Calculated properties

- KNaMg2Cl6 [R3]: r²SCAN+rVV10 density ρ 2.34 g/cm³, energy above the convex hull of competing phases 37 meV atom⁻¹, atomization energy per atom 3.55 eV/atom
- PrPt4B [P6/mmm]: r2SCAN density ρ 15.56 g/cm³, energy above the convex hull of competing phases 5 meV atom⁻¹, total density of states (TDOS) at E_F 0.30 per eV per atom